Q: What does DFT (LDA) give for Sn3PbSeS3 (P4/mmm, tetragonal) (remark: doubtful: the cell and its end members may not have kept one structure)?
A: The enthalpy of mixing ΔH_mix from the Pm-3m end members Pb4SeS3 and Sn4SeS3 is 4.752 meV atom⁻¹.